First-principles data

Ga10PdSr2 in I4/mmm by SG4 -> calculated band gap Eg 0.00 eV
ScCo3B2 in P6/mmm, Mg substituting for Sc, 1 in 6 by r2SCAN -> substitution energy 1.81 eV
Al3Ga2In3P8 in Pm, neutral P monovacancy (site 4 of 8), 32-atom cell, μi = μi(pure element) by PET-OMat-S+D3(BJ) (machine-learned potential) -> defect formation enthalpy ΔHf 2.15 eV
CrFr2Se2 in Ibam, Bi-on-Cr substitution, 1/6 substitution by PBEsol -> substitution energy 0.53 eV
Pt6Y2P in C2/m, neutral Pt monovacancy (next to 1 P), supercell size: 36 atoms by r2SCAN -> greatest distance moved by any host atom 0.121 Å
Ni2CoMo2Si4(10-10) surface in P-3m1, slab thickness = 6.5 Å by PBEsol -> near-Fermi-level density of states (DOS, window half-width ≈ 0.2 eV) 0.678 states/eV per atom
Ga13Mg3 in Amm2, Al-on-Ga substitution (site 3 of 7), 1/26 substitution by PBEsol -> substitution energy 0.10 eV
ZnBi2MnO6 in R3, neutral O interstitial, 30-atom cell by PBEsol -> calculated largest gap near EF 0.928 eV, calculated electronic gap between occupied and empty levels 0.928 eV
Al2Ti6O(0001) surface in P-3m1, slab thickness = 4.6 Å by PBEsol+DMFT -> calculated band gap Eg 0.00 eV
AgCuF3 in Pnma, (001) surface, 8.3 Å film by SevenNet-0 (machine-learned potential) -> surface energy 0.21 J m⁻²
DySe, (001) film, about 12 Å thick, with Y for the outermost Dy by r2SCAN (remark: doubtful: the cells may be in different spin or electronic states, so their differences needn't come from the stated change) -> magnetic moment per atom 1.10 Bohr magnetons per atom
MgNbRuNi in F-43m by revTPSS -> calculated band gap Eg 0.00 eV
Y3Mg2Ca in P4/mmm by PBEsol -> C33 41.05 GPa, C44 29.17 GPa, isotropic Poisson ratio (VRH) 0.255, aggregate compressional wave velocity VP 4.281 km/s, aggregate shear-wave velocity VS 2.455 km/s, Debye temperature derived from elastic moduli 263.0 K
Pt5P2(001) surface in C2/c, slab thickness = 11.0 Å by LDA -> work function 5.17 eV
TiAu2 in I4/mmm, Ag substituting for Au, 1 in 18 by r2SCAN -> near-Fermi-level density of states (DOS, window half-width ≈ 0.4 eV) 0.511 states/eV per atom, spin polarization ratio near the Fermi energy 42.17 %, total magnetic moment per cell 5.066 μ_B, maximum site-projected spin moment 0.498 μ_B
Zn6S5Se in C2, (100) surface, 11.5 Å film by HSE06 -> calculated direct band gap 3.283 eV
Mg2Au9Zn in P4/mmm, Ga substituting for Au (site 1 of 4), 1 in 18 by HSE06 (remark: doubtful) -> substitution energy 0.04 eV
Sn2Sc6N(111) surface in Fm-3m, slab thickness = 15.4 Å by HSE12 -> near-Fermi-level density of states (DOS, window half-width ≈ 0.2 eV) 0.750 states/eV per atom
AgNiMg2(110) surface in Fm-3m, slab thickness = 4.5 Å by LDA -> work function 3.77 eV
Ta6W5Mo in Immm, (010) surface, 20.4 Å film by HISS -> calculated band gap Eg 0.00 eV
Zn2Cd2S3Se in R3m by HSE06 -> calculated direct band gap 2.175 eV
La5NiTe2 in Pbam, (010) surface, 6.3 Å film by LDA (remark: doubtful: it includes the strain energy of another functional's geometry) -> surface energy 0.85 J m⁻²
CdZn7S6Se2 in Cm, As substituting for S (site 1 of 6), 1 in 12 by HSE06 (remark: doubtful) -> calculated largest gap near EF 1.454 eV, total magnetic moment per cell 1 μ_B, maximum site-projected spin moment 0.299 μ_B
AgMo6 in Fmmm by r2SCAN -> ΔEf 0.15 eV per atom